pyrrole adsorbed on hydroxylated anatase TiO2(001), with 4.7 terminal OH per nm², molecular adsorption, coverage 0.78 nm⁻² by r²SCAN+rVV10 (remark: not checked against measurements; the real surface's reconstruction is left out) => adsorption energy, defined as E(adsorbate/surface) − E(surface) − E(free adsorbate) -0.72 eV
BuPO3H2 adsorbed on amorphous SiO2 with 4.1 Si-CH3 per nm², molecular adsorption, coverage 0.69 nm⁻² by rev-vdW-DF2//r²SCAN+rVV10 (remark: not checked against measurements; one small patch, and a learned potential made the glass) => adsorption energy, defined as E(adsorbate/surface) − E(surface) − E(free adsorbate) -0.89 eV
Al(CH₃CH(CH₂)CH₃)2(Me-amd)(ads) on CoAl(110) (Al/Co termination), Me-amd: N,N'-dimethylacetamidinate by optB88-vdW//rev-vdW-DF2 (remark: the same calculation in rev-vdW-DF2 missed its lab check; the program warned about an electronic state) => energy of adsorption (negative = exothermic) -2.16 eV, formation energy relative to Al(s), CH₄(g), NH₃(g) and H₂(g) 5.94 eV
SiF2 adsorbed on bare monoclinic HfO2(-111), coverage 0.76 per nm², intact by HSE06-D3//r²SCAN+rVV10 (remark: not checked against measurements; a bond of the surface opens) => adsorption energy, defined as E(adsorbate/surface) − E(surface) − E(free adsorbate) -0.32 eV
atomic F adsorbed on Si(100)-(2×1), with one H on each dimer atom, coverage 0.85 per nm² by RPBE-D3//r²SCAN+rVV10 (remark: not checked against measurements; a bond of the surface opens) => adsorption energy, defined as E(adsorbate/surface) − E(surface) − E(free adsorbate) -3.59 eV, adsorption energy with respect to 1/2 F₂(g) -2.61 eV
atomic F adsorbed on Rh(111) precovered with 9.9 AlF per nm², 1.01 nm² cell by RPBE//rev-vdW-DF2 (remark: the same calculation in rev-vdW-DF2 missed its lab check on clean surfaces; the layer rearranges into a higher form than its reference, and a lower one may exist) => energy of adsorption (negative = exothermic) -1.67 eV, shift in adsorption energy vs. the clean surface (positive if weaker) 1.56 eV
CF₂O/Mo(110) adsorption system by rev-vdW-DF2 (remark: this method missed its lab check; some starts fell apart, so it may be short-lived) => energy of adsorption (negative = exothermic) -1.42 eV, E_f (vs. H₂O(g), CH₄(g), HF(g), H₂(g)) 1.34 eV
CO adsorbed on Ru(0001) already carrying 3.9 N adatoms per square nanometre, cell cross-section 1.02 nm^2 by RPBE//rev-vdW-DF2 (remark: the same calculation in rev-vdW-DF2 missed its lab check on clean surfaces; the search may have missed a lower arrangement of the layer) => energy of adsorption (negative = exothermic) -1.43 eV, shift in adsorption energy vs. the clean surface (positive if weaker) 0.22 eV
HfCp(NMe2)3 adsorbed on TiN(111), with a full layer of O in the places of the next N, molecular adsorption, coverage 0.68 nm⁻² by rev-vdW-DF2 (remark: not checked against measurements; an idealized termination; a bond of the surface opens) => adsorption energy, defined as E(adsorbate/surface) − E(surface) − E(free adsorbate) -1.73 eV
aniline adsorbed on amorphous Al2O3 with 7.2 OH per nm², coverage 0.90 per nm², intact by ωB97M-V//r²SCAN+rVV10 (remark: not checked against measurements; one small patch, and a learned potential made the glass; the surface is metastable, as it has a lower form) => adsorption energy, defined as E(adsorbate/surface) − E(surface) − E(free adsorbate) -1.54 eV
atomic Br adsorbed on bare Ge(100), with buckled dimers (p(2×2)), coverage 0.78 per nm² by HSE06-D3//r²SCAN+rVV10 (remark: the same calculation in r2SCAN+rVV10 missed its lab check) => adsorption energy, defined as E(adsorbate/surface) − E(surface) − E(free adsorbate) -3.00 eV, adsorption energy with respect to 1/2 Br₂(g) -1.85 eV
Sn(NMe2)4 adsorbed on amorphous InGaZnO4 with 6.9 OH per nm², coverage 0.86 per nm², intact by rev-vdW-DF2//r²SCAN+rVV10 (remark: not checked against measurements; one small patch, and a learned potential made the glass; the surface is metastable, as it has a lower form; at best metastable, as a reacted form is lower in r2SCAN+rVV10) => adsorption energy, defined as E(adsorbate/surface) − E(surface) − E(free adsorbate) -1.99 eV